{"formula": "C₁₅H₁₅I₂NO₄S₂", "sg": "P1̄, triclinic", "xc": "r2SCAN+rVV10", "⟨V_Bader⟩(C) [Å³]": 8.4, "⟨V_Bader⟩(H) [Å³]": 6.3, "⟨V_Bader⟩(O) [Å³]": 14.4, "⟨V_Bader⟩(N) [Å³]": 10.2, "⟨V_Bader⟩(S) [Å³]": 25.4, "⟨V_Bader⟩(I) [Å³]": 44.9}